Si, fluorine–carbon defect pair (F_{i}–C_{Si}), charge +1, C1 but nearly Cs symmetry; r²SCAN; mean distance from F to 2 Si neighbours (for the defect's F, 64-site cell, one k-point) 1.761 Å; mean distance from C to 2 Si neighbours (for the defect's C, 64-site cell, one k-point) 1.969 Å; net spin moment 0 μB